| Compound | Method | Free energy change per solute atom on segregation from the bulk to grain boundaries [eV] | Segregation energy at the most favorable site [eV] | Change in crystal volume due to one solute atom [Å³] |
|---|---|---|---|---|
| Hg in Ni at 450 K | DFT (r2SCAN) | -0.830 | -1.20 | 9.51 |